Simulation summary

formula  symmetry  theory  remark  second harmonic generation (SHG) coefficient d22 [pm/V]  second harmonic generation (SHG) coefficient d23 [pm/V]  second harmonic generation (SHG) coefficient d14 [pm/V]  second harmonic generation (SHG) coefficient d16 [pm/V]
monoclinic Zr2TiSnO8  P2, No. 3  r2SCAN  signs depend on the cell's orientation  3.42  2.08  -0.45  0.22